Calculated properties

PBEsol gives ordered MnCo2Ge0.75Si0.25 (R-3m) a net magnetic moment of 1.25 μB per atom.
r2SCAN-L gives Ag1 O2 Y1 (P63/mmc) a mean electron effective mass of 0.62 electron masses.
r2SCAN gives As2 La2 S1 Sc4 (Cm) (-2.4% (001) biaxial strain) (remark: doubtful: the average over energy may be far from the value at the Fermi level itself, and can even change the other way) a density of states within about 0.2 eV of the Fermi level of 0.833 states/eV per atom.
SevenNet-l3i5 (machine-learned potential) predicts that Ca2 Nb1 O6 Sc1 (Fm-3m) (remark: without LO-TO splitting) has a highest zone-center phonon frequency of 859 cm⁻¹.